Q: What does r2SCAN+rVV10 give for the etch step (*Si)GeHCl2 + HF(g) + H2O(g) → *SiH + GeHCl2F(g) + H2O(g) (HF breaking the last Ge-Si back bond, with H2O as the proton's relay) on Si(111), with one H on each top Si atom (1.15 nm² cell)?
A: The length of the new Si-H bond in the product is 1.50 Å.